DFT results

DFT-PBEsol run on (11-20) CaHfO2F2 surface (R3m), 5.5 Å thick layer finished: surface energy σ = 0.74 J/m2
DFT-PBE run on AuCuSn2 (P-3m1), (10-10) surface, 7.5 Å film finished: surface energy σ = 0.64 J/m2